KLaMg₃TiSb₂TeO₁₅ (P3̄, trigonal) was studied in r²SCAN, where its mass density equals 4.92 g/cm3, its formation energy with respect to competing phases equals 30 meV/atom and its atomisation energy per atom equals 5.07 eV/atom.

TlSb₃(N₃)₁₂ (P1, triclinic) was studied in r2SCAN+rVV10, where its cell volume per atom equals 13.4 Å³ per atom.

Within r²SCAN, W₃₃C₄₆ (P321, trigonal) is found to have a mass density of 14.31 g/cm3, a formation energy with respect to competing phases of 187 meV/atom, an atomisation energy per atom of 7.72 eV/atom and a N(EF) of 0.16 per eV per atom.

RbGd2H2O2 (P63/mmc) was studied in r²SCAN (remark: the magnetic order is undecided), where its net magnetization equals 2.10 μ_B/atom.

NbPtAl (F-43m) was studied in r²SCAN, where its B0 equals 178 GPa.

Measurements on Ca3(PO4)2 (P21/c) find a Young's modulus of 87.1 GPa (α, ceramic, 298 K, sintered at 1500 C, about 88% dense, ultrasonic velocity). tricalcium phosphate (P2₁/c, monoclinic) was studied in r²SCAN, where its shear modulus G equals 32 GPa and its Young's modulus equals 84 GPa.

Mg32TeSe25S6 (P-6m2) was studied in GGA-PBEsol, where its calculated direct band gap equals 2.32 eV.

Within r²SCAN, Fe₅CoAl₆ (P2/m, monoclinic) is found to have a calculated VBM–CBM gap of 0.00 eV.

Mg5RhPd5Pb (P4/nmm) was studied in r²SCAN, where its E_f equals -0.58 eV/atom.

manganese mononitride (P4/mmm, tetragonal) was studied in r²SCAN, where its calculated VBM–CBM gap equals 0.00 eV.

Within r²SCAN, Ni2ZnGa (P4/mmm) is found to have a net magnetization of 0.00 μ_B/atom.

Na₂SrTh₂N₄(0001) surface (R3̄m, rhombohedral) was studied in r2SCAN+rVV10, where its semi-local DFT ionization potential (IP) equals 1.57 eV and its electron affinity (semilocal DFT) equals -0.23 eV.

Bi₆UO₁₂ (R3̄, rhombohedral) was studied in HSE, where its calculated direct band gap equals 3.33 eV.

Mg₃Al₂O₆ (R3̄m, rhombohedral) was studied in r²SCAN, where its B0 equals 111 GPa.

Within r2SCAN+rVV10, Cu₄Te₂SeCl (I4̄2m, tetragonal) is found to have an E_f of -0.22 eV/atom.

TaWO₅(100) surface (C2/c, monoclinic) was studied in r2SCAN+U, where its H₂O adsorption energy (ΔE_ads) at a cationic metal or metalloid center equals -1.13 eV, its CO adsorption energy (ΔE_ads) at a cationic metal or metalloid center equals -0.51 eV and its adsorption energy difference (CO minus H₂O) at a metal or metalloid cation site equals 0.62 eV.